DFT results

[r2SCAN] N3 Ti2 Zr2 [C2/m], neutral N monovacancy (V_N), N-rich conditions: formation energy E_f = 3.96 eV
[r2SCAN] double perovskite Sr₂InReO₆, neutral O monovacancy (V_O), O-rich conditions: formation energy E_f = 4.63 eV